Simulation summary

With DFT-PBEsol, we obtain for Rb2LiAuH6 (space group #139) an E_f of -0.19 eV/atom.
With vdW-DF3-opt1, we obtain for WRu2Ga (space group P4/mmm) (remark: doubtful: it includes the strain energy of another functional's geometry) an E_f of -0.18 eV/atom.
Calculations on Cu2ZnSiSSe3 (space group #9) with DFT-HSE06 yield an E_f of -0.58 eV/atom.
Calculations on Ba2Cu2PAs (space group #187) with rSCAN yield an E_f of -0.86 eV/atom.
Calculations on Ni4B (space group R-3m) with WC (remark: doubtful: it includes the strain energy of another functional's geometry) yield an E_f of -0.03 eV/atom.
With WC, we obtain for Ba2Sr2SnS5 (space group #1) (P1 order with 56% unlike pairs) (remark: doubtful: it includes the strain energy of another functional's geometry) an E_f of -1.82 eV/atom.
With PBEsol+D3(BJ), we obtain for Ga3AlSe2S2 (space group P3m1) (remark: doubtful: it includes the strain energy of another functional's geometry) an E_f of -0.68 eV/atom.
Calculations on Ca4SbSe2Cl (space group #139) with BLYP yield an E_f of -1.87 eV/atom.
With DFT-HSE06, we obtain for La2PdMgSb2O2 (space group #115) (remark: doubtful: it includes the strain energy of another functional's geometry) an E_f of -2.03 eV/atom.
Calculations on BaMgF4 (barium magnesium fluoride) (space group #63) with PET-MAD-S 1.6 (machine-learned potential) yield an E_f of -4.05 eV/atom.
With PET-OMat-S (machine-learned potential), we obtain for Al3NiS6 (space group #148) an E_f of -0.78 eV/atom.
Calculations on LiScPb2O6 (space group #146) with DFT-PBEsol yield an E_f of -1.77 eV/atom.
Calculations on MoPd3Rh5 (space group #44) with DFT-PBEsol yield an E_f of -0.08 eV/atom.
Calculations on AlBNAs (space group #156) with optB88-vdW (remark: doubtful: it includes the strain energy of another functional's geometry) yield an E_f of -0.25 eV/atom.
With optB86b-vdW, we obtain for Hf2ZrO (space group #9) (remark: doubtful: it includes the strain energy of another functional's geometry) an E_f of -1.50 eV/atom.
With OFR2, we obtain for MgAu5P (space group #123) an E_f of -0.12 eV/atom.
With DFT-HSE06, we obtain for InGeSb (space group #160) (remark: doubtful: it includes the strain energy of another functional's geometry) an E_f of 0.11 eV/atom.
Calculations on Hf2Fe2Zn (space group Immm) with vdW-DF-C09 (remark: doubtful: it includes the strain energy of another functional's geometry) yield an E_f of -0.27 eV/atom.
Calculations on Cs3H2F (space group #63) with WC yield an E_f of -1.22 eV/atom.
Calculations on TiSnO4 (space group #119) with DFT-PBEsol yield an E_f of -2.36 eV/atom.
With DFT-PBEsol, we obtain for CuInSeS (space group #5) (P1 order with 50% unlike pairs) an E_f of -0.40 eV/atom.
With DFT-PBEsol, we obtain for Cu2HgSnSTe3 (space group #8) an E_f of -0.16 eV/atom.
Calculations on BaSrCa2Bi2O (space group I4mm) with DFT-PBEsol yield an E_f of -1.61 eV/atom.
Calculations on CaAu2SiSe4 (space group I222) with DFT-PBEsol (remark: doubtful: it relaxed to a cell whose proportions differ from the given one's by over 8%) yield an E_f of -0.62 eV/atom.
Calculations on CrFe2S4 (space group P-1) with SevenNet-0 (machine-learned potential) yield an E_f of -0.52 eV/atom.
Calculations on Sn2ZrS3Te3 (space group #156) with r2SCAN+rVV10 yield an E_f of -0.68 eV/atom.
Calculations on In3GaAl2As5P (space group Cm) with DFT-PBEsol yield an E_f of -0.29 eV/atom.
Calculations on Sn4GeS4Se6 (space group #156) with rev-vdW-DF2 yield an E_f of -0.34 eV/atom.
Calculations on Sn2Cd2SeTe3 (space group #166) with PET-OMAD-S (machine-learned potential) yield an E_f of -0.32 eV/atom.
With DFT-r2SCAN, we obtain for Sr3WSe6 (space group #12) an E_f of -1.32 eV/atom.
With DFT-HSE06, we obtain for HfSi (hafnium monosilicide) (space group #225) (remark: doubtful: it includes the strain energy of another functional's geometry) an E_f of -0.62 eV/atom. Experiment gives HfSi (Pnma) a formation enthalpy of -34 kcal/mol, or -0.737 eV/atom (298 K, listed as formation energy).
With DFT-r2SCAN, we obtain for CaLa2Zn6 (space group #191) an E_f of -0.35 eV/atom.